Calculated properties

## Cd-doped GaN (P63mc, 2.08% of Ga sites substituted, 9.2×10²⁰ cm⁻³), periodic array of neutral dopants, at the undoped r2SCAN lattice, no spin-orbit coupling
TASK on r²SCAN geometries results
remark: not checked against measurements
cadmium character of the conduction band edge: 1.1 %
conduction band edge spin splitting (minority minus majority): 0.008 eV